{"formula": "PbHf7O16", "sg": "P1, no. 1", "case": "(010) surface plane", "xc": "DFT (r2SCAN)", "remark": "may be polar", "surface energy per unit area [J m-2]": 1.46}
{"formula": "CsLiNi6Sb2O12", "sg": "C2/m, no. 12", "xc": "r2SCAN+U", "mass density [g/cc]": 5.38, "formation energy with respect to competing phases [meV/atom]": 26}
{"formula": "Cs2AgYBr4Cl2", "sg": "I4/mmm, no. 139", "case": "(213) surface plane", "xc": "r2SCAN+rVV10", "remark": "perhaps lowered by a distortion", "surface energy per unit area [J m-2]": 0.30}
{"formula": "Li3FeO4", "sg": "P2/c, no. 13", "case": "element: O", "xc": "r2SCAN+U", "energy to create one oxygen vacancy on a crystal facet [eV]": 0.92}
{"formula": "Ti12N13", "sg": "P-3m1, no. 164", "xc": "r2SCAN+rVV10", "mean atomic volume [Å3/atom]": 9.4}
{"formula": "gamma-germanium(II) selenide", "sg": "P6_3mc, no. 186", "experimental value": "GeSe (Pnma): formation enthalpy = -50.3 kJ/mol (298.15 K, fluorine combustion calorimetry)", "xc": "optB86b-vdW", "E_form [eV atom⁻¹]": -0.25}
{"formula": "BaThSnO", "sg": "P4/nmm", "xc": "r2SCAN+rVV10", "modulus of elasticity in shear [GPa]": 30, "tensile modulus [GPa]": 76}
{"formula": "CuHgBe2GaTe5", "sg": "P2_1, no. 4", "xc": "r2SCAN+rVV10", "E_form [eV atom⁻¹]": -0.32}
{"formula": "SrGeN2", "sg": "I-42d", "xc": "DFT (r2SCAN)", "mean atomic volume [Å3/atom]": 14.3}
{"formula": "Co2Rh", "sg": "C2/m, no. 12", "xc": "DFT (r2SCAN)", "calculated band gap [eV]": 0.00}
{"formula": "ZrIr2Pt", "sg": "P4/mmm, no. 123", "case": "(221) surface plane", "xc": "DFT (r2SCAN)", "surface energy per unit area [J m-2]": 2.72}
{"formula": "MgAlSbTe", "sg": "Pca2_1, no. 29", "xc": "r2SCAN+rVV10", "mean atomic volume [Å3/atom]": 31.2}
{"formula": "Ag16PbCd8Ge7S32", "sg": "P1, no. 1", "xc": "r2SCANh", "net magnetization [μ_B/atom]": 0.00}
{"formula": "rubidium orthosilicate (Rb4SiO4)", "sg": "I-4, no. 82", "case": "(110) surface plane", "xc": "DFT (r2SCAN)", "ionisation energy [eV]": 3.57}
{"formula": "orthorhombic yttrium(III) fluoride", "case": "(121) surface plane", "xc": "DFT (r2SCAN)", "surface energy per unit area [J m-2]": 0.85}
{"formula": "Sm2Zr2O5SeS", "sg": "I4mm, no. 107", "xc": "hybrid DFT (HSE06)", "remark": "4f levels left out", "calculated band gap [eV]": 3.04}
{"formula": "Co4GeB", "sg": "Pnma, no. 62", "xc": "DFT (r2SCAN)", "remark": "the magnetic order is undecided", "maximum atomic magnetic moment μ_max [μB]": 1.46, "magnetic polarization J [T]": 0.00, "modulus of the electron spin polarization P(EF) [%]": 0.00, "energy change from FM to the most stable non-FM ordering [meV per magnetic atom]": -2}
{"formula": "Mo2Re3O2N8H5", "sg": "Cm, no. 8", "xc": "r2SCAN+rVV10", "calculated band gap [eV]": 0.46}
{"formula": "Cd15Zn16AlPTe31", "sg": "P1, no. 1", "xc": "HSEsol", "mass density [g/cc]": 5.76, "formation energy with respect to competing phases [meV/atom]": 23}
{"formula": "AcWN3", "sg": "P4mm, no. 99", "case": "(210) surface plane", "xc": "DFT (r2SCAN)", "ionisation energy [eV]": 4.38}
{"formula": "KNaBaCu4O8", "sg": "Pmmn, no. 59", "xc": "DFT (r2SCAN)", "weighted surface energy of the Wulff shape [J m-2]": 0.41, "relative area of the most exposed facet family in the Wulff construction [%]": 66, "flatness of the minimum-surface-energy crystal shape": 1.55, "Wulff shape elongation": 2.6, "Wadell sphericity of the Wulff polyhedron": 0.76, "formation energy E_f of 5 nm NPs [eV atom⁻¹]": -1.199}
{"formula": "MgSnSe3", "sg": "Fddd, no. 70", "xc": "r2SCAN+rVV10", "E_form [eV atom⁻¹]": -0.81}
{"formula": "Ti6C5Sb", "sg": "P-3m1, no. 164", "xc": "DFT (r2SCAN)", "weighted surface energy of the Wulff shape [J m-2]": 1.08, "relative area of the most exposed facet family in the Wulff construction [%]": 50, "flatness of the minimum-surface-energy crystal shape": 2.66, "Wulff shape elongation": 1, "Wadell sphericity of the Wulff polyhedron": 0.75, "formation energy E_f of 5 nm NPs [eV atom⁻¹]": -0.764}
{"formula": "MoFe3B4", "sg": "Pm, no. 6", "xc": "a learned potential, on slabs that it relaxed and DFT didn't", "area-weighted surface energy of the Wulff shape (MLIP-relaxed slabs, no DFT relaxation) [J m-2]": 2.95, "area fraction of the dominant facet family in the Wulff shape (MLIP-relaxed slabs, no DFT relaxation) [%]": 24, "flatness of the equilibrium crystal shape from slabs relaxed with a machine-learning potential rather than DFT": 1.11, "elongation of the equilibrium crystal shape from slabs relaxed with a machine-learned potential rather than DFT": 1.02, "sphericity of the equilibrium crystal shape from slabs relaxed with a machine-learning potential rather than DFT": 0.95}